## GaAlP2 (space group R-3m), +3% biaxial strain in the (0001) plane
DFT (PBEsol) results
minimum optical phonon frequency ω_min at the Γ point (imaginary modes negative): 58.42 cm⁻¹